Simulation summary

Q: What does MACE-MPA-0 (machine-learned potential) give for a neutral Zr-on-Pb antisite in Zr2PbC (P63/mmc) (32-atom cell, from the pure elements)?
A: The defect formation enthalpy ΔH_f is 0.74 eV.

Q: What does r2SCAN+SOC give for the Vac_Zr⁰ defect in HfZrMoRh (F-43m) (32-atom host supercell, chemical potentials taken from the elemental phases)?
A: The defect formation enthalpy ΔH_f is 4.94 eV.